Computed values

At the r2SCAN+rVV10 level, the reaction HI(g) → I(surface) + 1/2 H2(g) on initially bare Au(100), after adsorbing 3.0 I per nm² (1.34 nm² cell) (remark: this method missed its lab check) shows a cumulative average reaction energy up to this coverage, starting from zero of -1.50 eV.